hydrogenated amorphous silicon carbide (SiC:H) with 42% H (modelled as Si40C44H60), reaction Si-C + CH3OH → Si-OCH3 + H-C of one molecule with one Si-C bond, at one 1.88 Å bond picked for a low transition state, with the attacked Si bonded to 4 C, and the leaving C to 4 Si at angles of 85°, 119° and 137° to the bond | PBE0-D3(BJ) on r2SCAN+rVV10 geometries (remark: barely checked against measurements; the glass is a bond-switching model; other bonds change too; probably about 0.2 eV too low, to judge by coupled cluster on molecules; the attacked bond doesn't fully break) | transition-state energy relative to the gas-phase molecule and pristine glass 1.18 eV | reaction barrier measured from the molecule's most stable state beside the bond 1.46 eV
GaP, W_Ga center, charge +1, spin 1, about Td symmetry, nucleus: P with 1 W at 2.36 Å and 3 Ga at 2.40 Å, 2.36 Å from the atom with the most spin, mean of 4 alike | PBEsol on HSE06 geometries (remark: the isotropic part lacks core polarization; in a test radical the isotropic part was over 25% off the all-electron value) | ³¹P Fermi contact hyperfine constant -33.5 MHz | ³¹P anisotropic hyperfine coupling constant b (A∥ = a + 2b) -3.14 MHz
elementary step HCOOH* ⟶ CHOH* + O* on a Ru(0001) surface precovered with hexafluoroacetylacetonate at 1.3 nm⁻², 1.59 nm² cell, hfac: hexafluoroacetylacetonate | RPBE//rev-vdW-DF2 (remark: any barrier to entering the layer is left out) | transition-state energy relative to the gas-phase reactant 0.79 eV
GaN, Sn_Ga–N_i, charge 0, C1 but nearly Cs symmetry, local vibrational mode: the 2nd highest of 4 | PBEsol at r2SCAN's lattice | harmonic frequency ω 767 1/cm
Bi_3 cluster on the clean wurtzite ZnO(10-10) surface, most stable structure located, not reacted with the substrate | rev-vdW-DF2 (remark: the same calculation in r2SCAN+rVV10 missed its lab check) | binding energy per atom relative to isolated adatoms (positive = bound) 0.79 eV | energy required to detach a single atom from the cluster onto the bare surface as an isolated adatom 0.91 eV | cohesive energy per atom of the adsorbed cluster, including its bonding to the surface, vs. free atoms (positive = bound) 2.55 eV
gaseous Zn(CF3), name: (trifluoromethyl)zinc | binary-encounter-Bethe (BEB) theory on G0W0 levels//ωB97X-D3(BJ) (remark: not checked against measurements) | electron-impact total ionization cross section (TICS) at 10 eV 0.142 Å² | electron-impact total ionization cross section (TICS) at 12 eV 0.361 Å² | electron-impact total ionization cross section (TICS) at 15 eV 0.795 Å² | electron-impact total ionization cross section (TICS) at 20 eV 1.97 Å² | electron-impact total ionization cross section (TICS) at 30 eV 4.40 Å² | electron-impact total ionization cross section (TICS) at 50 eV 6.94 Å²
amorphous ternary oxide containing gallium and zinc in a mole ratio of 1 to 1, O atom (bonded to 1 Ga and 3 Zn; 2.65 Å from the defect) at an O vacancy (charge +2; the missing O was bonded to 1 Ga and 3 Zn; nearest metals Ga at 2.2 Å, Zn at 2.7 Å, Zn at 2.8 Å, Zn at 2.8 Å and Zn at 3.1 Å) | LAK on r2SCAN geometries (remark: such values missed their lab check; a learned potential made the glass; includes a lasting rearrangement of the glass) | electric quadrupole coupling constant C_Q of the O-17 nucleus -2.83 MHz
adsorbed Co(CO)3(NO) splitting into adsorbed Co(CO)3 and adsorbed NO on the Si-terminated (111) facet of CoSi2, precovered with 2.7 N(CH3)2 nm⁻², in-plane cell area 1.12 nm² | harmonic transition-state theory on r2SCAN+rVV10//rev-vdW-DF2 (remark: the same calculation in rev-vdW-DF2 missed its lab check on clean surfaces' barriers; DFT didn't follow the whole path; may be too fast, as any rise to the separated fragments isn't counted) | log10 k_f(200 °C) in s⁻¹ 9.2 | log10 k_f(300 °C) in s⁻¹ 9.6 | log10 k_f(400 °C) in s⁻¹ 9.8
single C atom inserted into amorphous Ru80P20, in one cell, at the highest saddle of the easiest endless path, with nearby atoms Ru 1.87, Ru 1.91, Ru 2.09, Ru 2.16, Ru 2.26, Ru 2.36 Å away, without zero-point energy | r²SCAN (remark: not checked against measurements; for H in metallic glasses such barriers are mostly above the measured ones; a learned potential made the glass) | solution energy plus diffusion barrier per atom, from diamond 1.86 eV | diffusion activation energy 1.49 eV
reaction Ge(OH)3-OH + HF + H3O⁺ (Ge–O cleavage, aq), associative reaction path, 1 M etchant as a preformed complex, 3 added explicit waters | ωB97M-V/C-PCM//B3LYP-D4 (remark: this method missed its lab check) | maximum Gibbs energy rise from the reactants or any minimum to a later transition state at 25 °C 34.6 kJ/mol | log10 of the per-bond transition state theory rate in s⁻¹ at 25 °C with 1 M preformed etchant complex 6.7
diamond (C), Al_C–B_C, charge -1, spin 1/2, about C3v symmetry, nucleus: Al with 3 C at 1.78 Å and 1 B at 1.86 Å, part of the defect, 1.86 Å from the atom with the most spin | HSE (remark: the isotropic part lacks core polarization) | smallest-magnitude principal value of the ²⁷Al hyperfine tensor 133 MHz | aluminum-27 A-tensor principal value ranked second by magnitude 133 MHz | largest-magnitude principal value of the ²⁷Al hyperfine tensor 283 MHz
amorphous ternary oxide containing indium and gallium in a mole ratio of 2 to 1, Ga atom (bonded to 5 O; 4.00 Å from the defect) at an O vacancy (charge 0; the missing O was bonded to 1 In and 2 Ga; nearest metals In at 1.8 Å, Ga at 1.8 Å, Ga at 2.7 Å, Ga at 3.0 Å and In at 3.6 Å) | HSE06 on r2SCAN geometries (remark: such values missed their lab check; a learned potential made the glass; the structure isn't a minimum in HSE06; it may ionize in a larger cell) | ⁷¹Ga NMR quadrupolar coupling parameter C_Q 12.6 MHz
reaction intermediate for cleavage of the Y–O bond in YCl2(H2O)-OY(OH)2(H2O) (Y2O3 cluster model) by HF in aqueous solution, 3 further explicit waters, etchant at 1 mol/L, a path on which the metal first binds the new group; at this point: with the bond whole and a new group other than water on the metal | B3LYP-D4/C-PCM | length of the Y–O bond to the leaving group 2.242 Å | new Y–F bond length 2.143 Å | ∠(new ligand–central atom–leaving group) 95 degrees
antipolar orthorhombic (Pbca) ZrO2 with Ge on 3.12% of the cation sites and Sn on 3.12% of the cation sites, stress-free, one quasi-random Zr30GeSnO64 cell | r2SCAN+rVV10 | ECN of O 3.4 | average length of bonds to O 2.137 Å
Si-N bond breaking by acid hydrolysis (H3O⁺, aqueous) in the SiF3-NHSi(CH3)3 cluster model of SiCN, 3 extra explicit H2O, [etchant] = 1 M, associative pathway | LC-ωPBE-D3(BJ)/SMD//B3LYP-D4 (remark: this method missed its lab check; probably too high, as the hydronium must stay beside the bond) | Gibbs free energy of the product complex relative to the separated reactants at 25 °C -43.2 kJ/mol
single Mn adatom on the Ag(110) surface | GGA-PBEsol (remark: the same calculation in r2SCAN+rVV10 missed its lab check on metal adatoms) | adatom adsorption energy E_ads (gas-phase atom as zero, negative if bound) -2.885 eV
F on O's site in a stack of monoclinic HfO2(001) between Ti3AlC(001) electrodes, monoclinic HfO2 region, 5.4 Å away from the last atomic plane of the electrode at interface 1, bonded to 3×Hf, 7.5×10¹³ cm⁻² | LAK (remark: one site in one model; far spins add noise; not checked against measurements) | E_f(E_F,electrode) relative to molecular F2 and molecular O2 0.88 eV
distorted, bare (100) slab of cubic TaN, surface Ta atom (bonded to H and 5 N; 0.6 Å below the adsorbate-free surface's top heavy atom) beside intact adsorbed SiH(NMe2)3, areal coverage of 0.65 per square nanometer | PBEsol ΔSCF on r2SCAN+rVV10 geometries (remark: its lab check passed, but had no case like this; the thin slab distorts; the surface is metastable, as it has a lower form; the slab is probably too thin, so it may be 0.4 eV off; its calibration, in a metal, may not carry over) | Ta 4f7/2 BE (vs. E_F, one-point calibration to experiment) 23.67 eV
oxygen vacancy in amorphous mixed In–Si oxide, metal ratio In:Si = 14:1 | DD-PBE0 (remark: a learned potential made the glass; not checked against measurements) | σ(E_m,min) over sites, single vacancy hop, q = +2 0.43 eV
perovskite SrZrO3 with 2 Ga for Zr and 1 O vacancy in 8 formula units, lowest arrangement found, stress-free, space group Amm2 | GGA-PBEsol (remark: not checked against measurements; its symmetry isn't settled; a negative frequency is imaginary) | lowest Γ-point optical phonon frequency (39-atom cell, no LO-TO splitting) -14 1/cm | max. optical phonon freq. at Γ (39-atom cell, no NAC) 790 1/cm
amorphous In-Ga-Zn oxide (In:Ga:Zn = 3:1:1), H atom (neighbours Zn at 1.63 Å (which has 3 O), In at 2.26 Å (5 O); nearest O at 2.58 and 2.77 Å) at interstitial H (charge -1; as H on metal; nearest metals Zn at 1.6 Å, In at 2.3 Å, In at 2.6 Å, Zn at 3.7 Å and Ga at 3.7 Å) | r²SCAN (remark: such values missed their lab check, which had only other elements; a learned potential made the glass; usually not the lowest form at this charge; includes a lasting rearrangement of the glass) | ²H C_Q 0.057 MHz | electric field gradient asymmetry parameter 0.25
COOH on Ir(211) with 1.6 preadsorbed MeCp ligands per nm², in-plane cell area 1.82 nm² | rev-vdW-DF2 (remark: this method missed its lab check on clean surfaces) | formation energy taking H2O(g), CH4(g) and H2(g) as reference states 0.60 eV
gaseous In(OAc)2, name: bis(acetato)indium | G0W0@ωB97X-D3(BJ)//ωB97X-D3(BJ) (remark: not checked against measurements) | binding energy of occupied level 7, counted from the highest, with levels of like energy grouped 13.5 eV | binding energy of occupied level 8, counted from the highest, with levels of like energy grouped 13.9 eV | binding energy of occupied level 9, counted from the highest, with levels of like energy grouped 14.5 eV | binding energy of occupied level 10, counted from the highest, with levels of like energy grouped 14.6 eV | binding energy of occupied level 11, counted from the highest, with levels of like energy grouped 16.0 eV | binding energy of occupied level 12, counted from the highest, with levels of like energy grouped 16.1 eV
zircon (ZrSiO4), migration of the F_O–Vac_O pair, path: the lowest for long-range travel, charge +1 | HSE (remark: not checked against measurements) | barrier height for migration 4.26 eV